Calculations on a surface Ir atom (bonded to 9 Ir, and to F of the adsorbate; level with the adsorbate-free surface's top heavy atom; one of 2 alike) beside intact adsorbed TaF5 on bare Ir(111) slab (coverage 0.98 × 10¹⁴ cm⁻²) with r2SCAN+rVV10 yield a shortest Ir–Ir bond length of 2.66 angstrom, a largest bond length d(Ir–Ir) of 2.76 angstrom and a substrate–adsorbate bond distance d(Ir–F) of 2.19 angstrom.